Computed values

r2SCAN+U+rVV10 predicts that Cs2Cr2Cl5F (space group Cc, monoclinic) has a maximum local magnetic moment of 3.10 Bohr magnetons, a magnetisation μ0M of 0.00 T and an energy of the lowest non-ferromagnetic order relative to the ferromagnetic state of -12 meV per magnetic atom.

r2SCAN+rVV10 gives Cs2AcBr5 (space group P21/m, monoclinic) a calculated E_gap of 4.9 eV.